According to ωB97M-V with measured sublimation enthalpies, the reaction MoF6(g) + SiH2I2(g) → Mo(s) + SiF4(g) + 2 HF(g) + 2 I(g) (remark: this method missed its lab check) has a reaction enthalpy at 298 K of -2.63 eV.

At the ωB97M(2) with measured sublimation enthalpies level, the reaction 1/2 [RuF5]2(g) + 5 Al(CH3)3(g) → Ru(s) + 5 Al(CH3)2F(g) + 5 CH3(g) (remark: the same calculation in ωB97M-V missed its lab check) shows a reaction enthalpy at 298 K of -2.98 eV.